DFT results

Q: What does MACE-MPA-0 (machine-learned potential) give for Bi2SeS in R3m?
A: The volume is 26.8 Å³/atom.